Simulation summary

| compound | space group | case | functional | remark | result | observed |
|---|---|---|---|---|---|---|
| ScVB4 | Immm, No. 71 | - | PBEsol | without LO-TO splitting | maximum zone-center phonon frequency (no LO-TO splitting) 913 1/cm | - |
| MgMnPt2 | Pmmm, No. 47 | - | PBEsol+SOC | - | magnetic moment per atom 0.00 μB per atom | - |
| AsCu3 | Pm-3m, No. 221 | at 3 GPa | PBEsol | - | electronic density of states near the Fermi level (within about 0.2 eV) 0.274 states/eV per atom | - |
| InGaSbP | P4/nmm, No. 129 | at the lattice parameters of InGaSbAs | r2SCAN | doubtful | electronic density of states near the Fermi level (within about 0.2 eV) 0.341 states/eV per atom | - |
| Ca2PtSe | R-3m | - | r2SCAN | - | heat of formation -1.48 eV atom⁻¹ | - |
| NiSi | Fm-3m, No. 225 | - | PBEsol | - | heat of formation -0.03 eV atom⁻¹ | NiSi (Pnma): formation enthalpy -85.3 kJ/mol (298 K) |
| Ti3Cu | Pm-3n, No. 223 | - | HSE06 | - | lowest Γ-point phonon frequency excluding acoustic modes (imaginary reported as negative) 124.5 1/cm | - |
| Cs2Na2ZrS3Se | P1, No. 1 | - | r2SCAN | - | calculated electronic band gap 3.44 eV | - |